Computed values

monoclinic zirconium dioxide, (Nb_Zr + C_O) complex, charge 0, spin 1/2, on the O site with 4 Zr at a mean 2.21 Å, about C1 symmetry, nucleus: Zr with 6 O at 2.04 to 2.32 Å and 1 C at 2.27 Å, 2.27 Å from the atom with the most spin by r2SCAN on HSE06 geometries (remark: not checked against measurements; this charge is never the stable one) => quadrupolar coupling constant of ⁹¹Zr -26.6 MHz
HfZrO4 (HZO) (Pc, monoclinic), (W_Hf + Al_Hf) complex, polar orthorhombic phase, Hf and Zr in alternate (001) planes, charge -2, spin 3/2, about C1 symmetry, nucleus: Zr with 7 O at 2.05 to 2.29 Å, 3.42 Å from the atom with the most spin by r2SCAN on HSE06 geometries (remark: not checked against measurements) => quadrupolar coupling constant of ⁹¹Zr -16.7 MHz